Computed values

We ran r²SCAN+rVV10 on the (010) orthorhombic yttrium trifluoride surface and found that its semilocal electron affinity χ = E_vac − EC is 0.95 eV and its VBM depth below vacuum (semi-local functional) is 9.67 eV.